{"compound": "tetragonal FeSn2", "space_group": "I4/mcm", "system": "(101) facet", "method": "r2SCAN meta-GGA", "γ_surf [J/m^2]": 0.8}
{"compound": "monoclinic Fe3Zn3B", "space_group": "Pm", "method": "r2SCAN meta-GGA", "volume [Å³/atom]": 13}